Simulation summary

Task: estimate the DFT (PBEsol) result for a neutral Te_i center in PtTe (R-3m) (under +1% of biaxial strain in the (0001) plane, 28-atom cell, Te-rich) (remark: doubtful).
Answer: formation enthalpy 1.10 eV

Q: What does DFT (PBEsol) give for the (100) Mg4CdS5 surface (I-4m2) (6.0 Å film)?
A: The surface energy per unit area is 0.62 J m-2.

Q: What does DFT-LDA give for a two-dimensional structure of CdI2-type magnesium diiodide (3 layers)?
A: The EA is 2.79 eV.

Task: estimate the DFT (PBEsol) result for CoPtNi (P3m1).
Answer: heat of formation 0.01 eV atom⁻¹

Q: What does DFT-LDA give for a neutral H_i center in SnSi7 (R3m) (32-atom cell, Sn-rich) (remark: doubtful: it includes the strain energy of another functional's geometry)?
A: The formation enthalpy is 0.95 eV.

Task: estimate the DFT (r2SCAN) result for the (11-20) MgZnSSe surface (P3m1) (10.1 Å film).
Answer: surface energy per unit area 0.40 J m-2

Task: estimate the DFT (PBEsol) result for Pt2CuAl6 (P-3m1) (remark: doubtful: it includes the strain energy of another functional's geometry).
Answer: heat of formation -0.64 eV atom⁻¹

Q: What does DFT (PBE) give for Co4HfZrSi2Ge2 (Amm2)?
A: The mean atomic volume is 14.1 Å3/atom.

Task: estimate the DFT (PBEsol) result for a (110) surface slab of CoFe (about 12 Å thick).
Answer: computed E_gap 0.00 eV

Q: What does DFT-LDA give for a two-dimensional structure of ZrSnS4 (P2/m) (2 layers) (remark: doubtful: the gap is so narrow that the bands may be crossed or inverted)?
A: The computed E_gap is 0.11 eV.

Q: What does DFT (PBEsol) give for FeTi2S2Se2 (C2/m)?
A: The a-axis lattice constant is 12.40 Å, the unit cell dimension b is 3.363 Å, the c-axis lattice parameter is 5.813 Å, the mass density is 5.687 g cm⁻³, the mean nearest-neighbor separation is 2.346 Å and the cell angle beta (conventional cell) is 115.9 degrees.

Task: estimate the rev-vdW-DF2 result for MgCdHf2Re4Fe4 (P1).
Answer: computed E_gap 0.00 eV